Formula  Space group  Theory  V/N [A^3/atom]
ZrPt2NiGe4  Pm  PBEsol  16